Simulation summary

When cubic PbTiO$_3$ (initial space group: Pm-3m) is calculated with r2SCAN (remark: doubtful: it includes the strain energy of another functional's geometry), the enthalpy of formation is -2.49 eV/atom. Measurements on PbTiO3 (macedonite, P4mm) find a formation enthalpy of -1198.7 kJ/mol (298.15 K). When Mn2RhC2 in Cmcm is calculated with PBE, the enthalpy of formation is 0.38 eV/atom. When cubic ordered Sc$_{0.75}$In$_{0.25}$N in Pm$\bar{3}$m is calculated with PBE, the enthalpy of formation is -1.32 eV/atom. When tetragonal In$_2$AlAs$_3$ in I$\bar{4}$m2 is calculated with PBEsol, the enthalpy of formation is -0.26 eV/atom. When orthorhombic ordered Sn$_{0.5}$Si$_{0.5}$O$_2$ in Imm2 is calculated with PBE (remark: doubtful), the enthalpy of formation is -2.02 eV/atom. We ran PET-OMAD-S (machine-learned potential) on rhombohedral ordered Ga$_{0.2}$Sc$_{0.8}$N in R$\bar{3}$m and found that its enthalpy of formation is -1.71 eV/atom. We ran PET-OMat-S (machine-learned potential) on orthorhombic ordered Ga$_{0.5}$In$_{0.5}$ZrN$_2$ in Cmmm and found that its enthalpy of formation is -0.69 eV/atom. We ran PBE on tetragonal TiGe in P4/nmm and found that its enthalpy of formation is -0.42 eV/atom. When tetragonal LiCuFeF$_4$ in P4$_1$22 is calculated with PBE+U, the enthalpy of formation is -2.33 eV/atom. We ran r2SCAN on monoclinic Ga$_2$AlAs$_2$Sb in Cm (remark: doubtful: it includes the strain energy of another functional's geometry) and found that its enthalpy of formation is -0.41 eV/atom. When trigonal TaSiC$_2$ in P3m1 is calculated with LAK (remark: doubtful: it includes the strain energy of another functional's geometry), the enthalpy of formation is -0.11 eV/atom. We ran PBEsol on tetragonal ordered CuIn$_{0.5}$Al$_{0.5}$S$_2$ in I$\bar{4}$ and found that its enthalpy of formation is -0.67 eV/atom. We ran revPBE on orthorhombic WMoCoB$_2$ in Cmmm (remark: doubtful: it includes the strain energy of another functional's geometry) and found that its enthalpy of formation is -0.39 eV/atom. When rhombohedral MnPbO$_3$ in R3c is calculated with PBE (remark: not the ground state), the enthalpy of formation is -1.54 eV/atom. When TaNb6N7 in R-3 is calculated with MACE-MPA-0 (machine-learned potential), the enthalpy of formation is -0.95 eV/atom. When rhombohedral GeSb$_2$S$_2$Te$_2$ in R3m is calculated with LDA (remark: doubtful: it includes the strain energy of another functional's geometry), the enthalpy of formation is -0.18 eV/atom. We ran LDA on hexagonal CSiO$_4$ in P$\bar{6}$m2 and found that its enthalpy of formation is -1.96 eV/atom. When Ge8S3Se4Te in Pm is calculated with rev-vdW-DF2, the enthalpy of formation is -0.27 eV/atom. We ran r2SCAN+rVV10 on trigonal SnGe$_6$Pb in P3m1 (remark: doubtful: it includes the strain energy of another functional's geometry) and found that its enthalpy of formation is 0.16 eV/atom. We ran MACE-MPA-0 (machine-learned potential) on cubic NiNbMo$_2$ in Fm$\bar{3}$m and found that its enthalpy of formation is 0.23 eV/atom. When monoclinic ordered Sn$_{0.25}$Ge$_{0.75}$O$_2$ in C2 is calculated with SevenNet-0 (machine-learned potential), the enthalpy of formation is -1.59 eV/atom. When Zr2Mo2InTe8 in Imm2 is calculated with MACE-MPA-0 (machine-learned potential), the enthalpy of formation is -0.49 eV/atom. When orthorhombic ordered Ge$_{0.5}$Si$_{0.5}$O$_2$ in Cmmm is calculated with MACE-MPA-0 (machine-learned potential), the enthalpy of formation is -2.27 eV/atom. We ran PET-OMat-S (machine-learned potential) on trigonal PdPt in P$\bar{3}$m1 and found that its enthalpy of formation is 0.02 eV/atom.